Computed values

[vdW-DF2] tetragonal Sr2AgCu3P4 [P-4m2, no. 115], neutral Ag interstitial, 30-atom cell, from the pure elements (remark: doubtful: it includes the strain energy of another functional's geometry): formation energy = 3.31 eV
[HSE] monoclinic PbSnS2 [C2/m, no. 12], neutral missing S atom (site 3 of 4), 48-atom cell (remark: doubtful: the cells may differ in a second way, such as a distortion that only some of them made, so their differences needn't come from the stated change): theoretical widest gap near the Fermi level = 0.528 eV, theoretical gap between filled and empty levels = 0.528 eV; vs experiment: undoped PbSnS2 (Pnma): optical gap 1.05 eV
[r²SCAN] monoclinic CuAu3Ag2Zn8 [Pm, no. 6]: density of states within about 0.4 eV of the Fermi level = 0.243 states/eV per atom
[r²SCAN] tetragonal AgCu2Al(110) surface [P4mm, no. 99], 10.9 Å film: mean distance to the nearest neighbour = 2.520 Å, distance between the film's outermost nuclei = 8.664 Å, shortest distance between two atoms = 2.449 Å
[HISS] tetragonal Ba2Pt3AgSn4 [P-4m2, no. 115], neutral missing Sn atom (site 3 of 3), 30-atom cell: density of states within about 0.4 eV of the Fermi level = 0.386 states/eV per atom
[r²SCAN+rVV10] trigonal Au3Ag7In2 [P3m1, no. 156]: density of states within about 0.4 eV of the Fermi level = 0.305 states/eV per atom
[GGA-PBEsol] Zn3Se2Te [Cc], (010) surface, 6.1 Å film: ionization energy = 5.56 eV
[SG4] orthorhombic HfSnGe2O8(100) surface [Imm2, no. 44], 9.8 Å film: theoretical smallest direct gap = 1.226 eV